Computed values

r²SCAN+rVV10 predicts that an inhibitor layer of ethanol (bound by EtOH → C2H5O* + ½ H2) on clean Ru(0001) (1.57 nm² cell, 0.6 molecules per nm²) has an average O-Ru distance in the surface bonds of 2.13 Å, an average Bader partial charge of the largest surface-bound fragment of a molecule of -0.49 e and a Δμ_z of the cell relative to the uninhibited surface, with z along the outward normal and positive meaning positive end outward of 0.41 e Å.